According to BEEF-vdW, tetragonal Ru2CuO6 (space group No. 136) has a density of states N(E) averaged over approximately EF ± 0.4 eV of 0.610 states/eV per atom.
At the DFT-PBEsol level, scandium incorporated on the yttrium sublattice (next to 6 Te) in orthorhombic Y5PtTe4 (space group No. 69) (1 of 15 replaced) shows a density of states N(E) averaged over approximately EF ± 0.4 eV of 0.583 states/eV per atom.
At the DFT-PBEsol level, ScNbSi (space group P4/nmm) shows a density of states N(E) averaged over approximately EF ± 0.4 eV of 0.786 states/eV per atom, an elastic stiffness constant C11 of 118.8 GPa, an elastic stiffness constant C12 of 167.1 GPa, an elastic stiffness constant C13 of 73.79 GPa, an elastic stiffness constant C33 of 253.9 GPa and an elastic stiffness constant C44 of 67.55 GPa.
According to AM05, a neutral In vacancy in Hf3Fe2In (space group P4/mmm) (24-atom cell) has a density of states N(E) averaged over approximately EF ± 0.4 eV of 0.812 states/eV per atom.
At the DFT-r2SCAN level, a neutral arsenic-on-antimony antisite (site 1 of 4) in monoclinic In5GaAs2Sb4 (space group No. 6) (periodic cell with 24 atoms) shows a density of states N(E) averaged over approximately EF ± 0.4 eV of 0.457 states/eV per atom.
According to DFT-PBEsol, a neutral iron-on-nickel antisite (site 3 of 5) in orthorhombic FeNi5 (space group No. 38) (periodic cell with 36 atoms) has a density of states N(E) averaged over approximately EF ± 0.4 eV of 1.118 states/eV per atom, a spin polarisation of the electronic states near the Fermi level of -57.14 %, a net magnetic moment of the simulation cell (spin only) of 36.51 μ_B and a largest local spin magnetic moment μ_spin of 2.666 μ_B.
According to DFT-r2SCAN, a neutral Ni vacancy (next to 2 Co, 4 Ni and 6 Pt) in CoPt4Ni3 (space group C2/m) (24-atom cell) has a density of states N(E) averaged over approximately EF ± 0.4 eV of 0.761 states/eV per atom, a spin polarisation of the electronic states near the Fermi level of -53.58 %, a net magnetic moment of the simulation cell (spin only) of 16.47 μ_B and a largest local spin magnetic moment μ_spin of 2.223 μ_B.
According to DFT-PBEsol, Ca2MnFe3C4 (space group C2) has a density of states N(E) averaged over approximately EF ± 0.4 eV of 0.506 states/eV per atom and a CaFe2C2–CaMn2C2 mixing energy (Fddd endmembers as reference) of -5.364 meV atom⁻¹.